Computed values

At the PBEsol on HSE06+D3(BJ) geometries level, an O dangling bond (backed by two Hf) with Cl in place of the O (charge 0; 0.9 Å into the amorphous HfO2 from the interface; nearest its centre are Cl at 0.0 Å, Hf at 2.5 Å and Hf at 2.6 Å) in a stack of a-HfO<sub>2</sub>/1L-WSe<sub>2</sub> heterostructure (remark: atoms' shifts narrowly missed their lab check; one small model of the interface) shows a defect-induced initial-state Se 3d core-level shift for one atom 4.1 Å from the defect center of -0.03 eV.